{"formula": "Si• with Ge, O and Si back bonds near the interface of HfO2/SiO2 on Si0.5Ge0.5(001) coherently strained to Si", "case": "0.7 Å into the Si0.5Ge0.5 from interface 1, the upper (001) face of Si0.5Ge0.5 against SiO2, total charge 0, reaction: Si• + HCl → Si-Cl + H", "xc": "HISS", "remark": "one path at one site in one model; not checked against measurements", "reaction energy from separated reactants to separated products [eV]": 0.62}
{"formula": "wurtzite GaN with Be on 8.33% of the cation sites and Hf on 8.33% of the cation sites", "case": "stress-free, one quasi-random Ga40Be4Hf4N48 cell", "xc": "DFT (LDA)", "remark": "not checked against measurements", "longitudinal sound speed along c at open circuit [km/s]": 7.42}
{"formula": "interstitial Mg in amorphous Mo2C", "case": "initially placed in the largest voids and relaxed, averaged over sites", "xc": "PBEsol on r2SCAN geometries", "remark": "not checked against measurements; a learned potential made the glass", "solution energy (against bulk Mg) [eV]": 1.77}
{"formula": "Si(OEt)4 adsorbed on Ge(100)-(2×1), with one OH and one H on each dimer, and every OH on the same side of the row", "case": "undissociated, 0.78 molecules/nm²", "xc": "r2SCAN+rVV10", "net Bader charge on the adsorbate [e]": 0.02, "vacuum level shift on adsorption [eV]": -0.90}
{"formula": "reactant complex (RC) of the protolysis ReCl5(g) + CH3OH(g) → Re(CH3O)Cl4(g) + HCl(g)", "case": "triplet spin state", "xc": "ωB97X-D3(BJ) (ωB97X-V for some structures)", "entropy at 298 K and 1 bar relative to the separated reactants [J/(mol K)]": -147.9}
{"formula": "α-cristobalite SiO2(101) surface with 4.9 OCH3 groups per nm²", "case": "etch step (*O)3Si(OCH3) + HCl(g) → (*O)2SiCl(OCH3) + *OH (HCl breaking the Si-O back bond), simulation cell of 1.63 nm²", "xc": "HSE06-D3(BJ)//r2SCAN+rVV10", "remark": "not checked against measurements", "adsorption energy before reaction (negative if bound) [eV]": -0.38, "reaction energy (from the separated reactants to the product) [eV]": 1.12, "reaction energy (from the separated reactants to the product, at the best site found) [eV]": 0.30}
{"formula": "oxidation of the Al–Sb bond in the AlSb cluster model Al(OH)2(H2O)-SbH2 by H2O2 in aqueous solution", "case": "reactants plus 3 explicit H2O, etchant conc. 1 M, multistep oxidative route", "xc": "r2SCAN-D4/SMD//B3LYP-D4", "remark": "this method missed its lab check; the metal has fewer neighbors than in many solids, so may react far more easily than its film; the metal may hold too few waters; ωB97M-V's barriers on metals are below measured ones", "Gibbs energy barrier at 25 °C (largest rise from the reactants or any minimum reached first) [kJ/mol]": 22.5, "log10 of the Eyring rate per bond in s⁻¹ (25 °C, 1 mol/L of etchant)": 8.9}
{"formula": "single Pd adatom at a type-A step edge (square microfacet) of Re(0001)", "xc": "r2SCAN+rVV10", "energy at the step's foot relative to the terrace [eV]": -1.013}
{"formula": "a shorted capacitor of polar (Pca21) Hf0.5Zr0.5O2 (001) between Ti-ended TiN(111) electrodes", "case": "8 cation planes thick, ordered alloy, rock-salt TiN strained to fit the film, abrupt single-domain model, polarization counted from cubic fluorite, with Nb in place of all the outermost cations and 1/2 O added for each outermost cation at its top interface, at the top electrode", "xc": "PBEsol with a finer k-mesh on r2SCAN+rVV10 geometries", "remark": "the same calculation in r2SCAN+rVV10 missed its lab check; includes any change in the interface's bonding", "change in the electron barrier on polarization switching (pointing away from the electrode minus toward it) [eV]": 0.29}
{"formula": "(01-12) GaF3 at the fivefold site", "case": "reaction Ga(acnac)* + 2 F* → Ga vacancy + GaF2(acnac)(g) (acnac = 4-iminopent-2-en-2-olate) at a top Ga atom (originally bonded to 5 F), surface area of 2.01 nm² per cell", "xc": "r2SCAN+rVV10", "remark": "not checked against measurements", "desorption energy of the etch product [eV]": 4.93}
{"formula": "Σ9 (221) symmetric tilt boundary about [1-10] in fcc Al, with Pb on an Al site", "case": "one lead atom for every 0.48 nm² of grain boundary, elongated normal to it at 0 K with transverse dimensions constrained, 80-site bicrystal of least width 5.6 Å, boundaries separated by 14 Å, strain based on the clean bicrystal's length, positive values tensile", "xc": "DFT-r2SCAN", "remark": "a rearranged structure's, as it has already given way in part", "normal stress (at 6% strain) [GPa]": 2.8, "normal stress (at 9% strain) [GPa]": 5.2, "normal stress (at 12% strain) [GPa]": 4.7, "normal stress (at 15% strain) [GPa]": 5.2, "normal stress (at 18% strain) [GPa]": 5.5, "normal stress (at 18.75% strain) [GPa]": 4.6}
{"formula": "a single Ag adatom at a B step (with a triangular microfacet) of Ir(111)", "xc": "transition-state theory on PBEsol with r2SCAN+rVV10's prefactor", "remark": "the same calculation in r2SCAN+rVV10 missed its lab check on barriers", "rate per path of descending the step by a hop (25 °C) [s⁻¹]": 1.6e+06, "rate per path of descending the step by a hop (100 °C) [s⁻¹]": 2.5e+07, "rate per path of descending the step by a hop (250 °C) [s⁻¹]": 5.8e+08, "rate per path of descending the step by a hop (400 °C) [s⁻¹]": 3.3e+09}
{"formula": "non-crystalline In-Zn oxide of metal composition In:Zn = 1:5", "case": "Zn atom (with a share of the trapped electrons; neighbours O at 1.95 and 1.97 Å; nearest metal Zn at 2.36 Å; 2.09 Å from the defect) at an O vacancy (charge 0; the missing O was bonded to 1 In and 3 Zn; nearest metals Zn at 1.6 Å, Zn at 2.1 Å, Zn at 2.3 Å, In at 2.6 Å and Zn at 3.3 Å)", "xc": "LAK on r2SCAN geometries", "remark": "such values missed their lab check; a learned potential made the glass", "quadrupole coupling C_Q of ⁶⁷Zn [MHz]": 43.4, "field-gradient asymmetry η": 0.26}
{"formula": "bare Ta(110) surface", "case": "surface Ta atom (bonded to 10 Ta, and to 2 Cl of the adsorbate; level with the adsorbate-free surface's top heavy atom) beside reacted WCl5 (split into ClW (on Ta) and 4 × Cl (on Ta)), θ = 0.81 nm⁻²", "xc": "r2SCAN on r2SCAN+rVV10 geometries", "remark": "other products may be lower", "Bader charge of Ta (ground state) [e]": 0.29, "Bader charge of Ta (with the core hole, counting its charge) [e]": -0.40}
{"formula": "bare GaN(10-10) following hydrogen adsorption, 4.1 × 10¹⁴ cm⁻² H added", "case": "reaction H(g) → H(surface), surface area of 0.99 nm² per cell", "xc": "r2SCAN+rVV10", "remark": "not checked against measurements", "mean reaction energy (from zero up to this coverage) [eV]": -3.35}
{"formula": "a single Zn adatom on bare InP(110)", "case": "unreacted with the surface", "xc": "r2SCAN+rVV10", "remark": "this method missed its lab check; the intact adatom is only metastable", "binding energy against the free atom (positive if bound) [eV]": 1.10}
{"formula": "3C-SiC", "case": "N interstitial, defect conc. 1E20/cm3, q = +1, 2 unpaired e⁻, excl. free-carrier scattering", "xc": "PBEsol (partly with r2SCAN force constants) + T-matrix and Boltzmann transport", "remark": "the same calculation in r2SCAN missed its lab check on dopants that give free carriers; the defect's scattering is probably a little low; leaves out scattering by the defect's spin or reorientation; may not be converged in the phonon mesh; from a small supercell, whose images affect the defect strongly", "reduction of the lattice thermal conductivity at 300 K [%]": 55, "added thermal resistivity at 300 K [m K/kW]": 2.5}
{"formula": "zinc-blende ZnS", "sg": "F-43m", "case": "P-for-S substitution, net charge -1 e", "xc": "DFT-r2SCAN", "Bader charge of Zn (mean over 4 atoms 2.3 Å from the defect's centre) [e]": 0.81, "Bader charge of S (mean over 12 atoms 3.8 Å from the defect's centre) [e]": -0.94}
{"formula": "MoN", "sg": "Pnma", "case": "Ga in solid solution, element-rich limits at μ_i = μ_i(pure element) or where a vacancy formation energy reaches zero, other compounds neglected", "xc": "optB86b-vdW on r2SCAN geometries", "remark": "not checked against measurements; the perfect host can distort, which makes this less sure; this route is in doubt", "equilibrium activation energy of diffusion as an interstitial, from its most stable site (Mo-rich) [eV]": 7.34, "equilibrium activation energy of diffusion as an interstitial, from its most stable site (N-rich) [eV]": 8.42}
{"formula": "non-crystalline In-Zn oxide of metal composition In:Zn = 1:2", "case": "H atom (neighbours Zn at 1.81 Å (which has 3 O), Zn at 1.83 Å (3 O), Zn at 1.86 Å (3 O); nearest O at 2.71 and 2.74 Å) at an O vacancy holding one H (charge +1; as H on metal; the missing O was bonded to 4 Zn; nearest metals Zn at 1.9 Å, Zn at 1.9 Å, Zn at 2.0 Å, Zn at 2.5 Å and Zn at 3.5 Å)", "xc": "LAK on r2SCAN geometries", "remark": "such values missed their lab check, which had only other elements; a learned potential made the glass", "quadrupole coupling C_Q of ²H [MHz]": -0.031, "field-gradient asymmetry η": 0.52}
{"formula": "HfO2", "sg": "Pca21", "case": "Ti-for-Hf substitution, charge -2, spin 1, about C1 symmetry, nucleus: Hf with 7 O at 2.06 to 2.28 Å, 3.51 Å from the atom with the most spin", "xc": "DFT-HSE06", "remark": "the electron may be partly the host's own", "net spin on the atom (in its Voronoi cell) [electrons]": 0.003, "net d spin on the atom (in its PAW sphere) [electrons]": 0.002}
{"formula": "initially bare α-Al2O3(1-102), after replacing 1.6 O per nm² by S", "case": "surface area of 1.22 nm² per cell", "xc": "r2SCAN+rVV10", "mean Bader charge (added S bonded to 2 Al) [e]": -1.55, "mean S-Al bond length (added S bonded to 2 Al) [Å]": 2.255}
{"formula": "W", "sg": "Im-3m", "case": "chlorine atoms randomly occupying tungsten lattice sites, concentration of 12.0 per 100 host sites, no thermal vibrations, isotropic average", "xc": "LDA + Kubo-Greenwood on PBEsol geometries", "remark": "spin-orbit coupling, which is left out, would probably raise it; the lattice partly rebuilt itself on relaxing", "residual resistivity [μΩ cm]": 115, "residual resistivity per defect concentration [μΩ cm per % of sites]": 9.6}
{"formula": "amorphous AlN", "case": "reaction Al-N + H2S → Al-SH + H-N of one molecule with one Al-N bond, at one 1.81 Å bond picked for a low transition state and for a low product, with the attacked Al bonded to 4 N, and the leaving N to 4 Al at angles of 86°, 109° and 126° to the bond", "xc": "rev-vdW-DF2 on r2SCAN+rVV10 geometries", "remark": "barely checked against measurements; a learned potential made the glass; other bonds change too; probably about 0.2 eV too low, to judge by coupled cluster on molecules; the search is unsure in glasses with a metal; the attacked bond doesn't fully break", "transition-state energy (relative to the free gas and the empty glass) [eV]": 1.84, "activation barrier (from the molecule's lowest state beside the bond) [eV]": 0.59}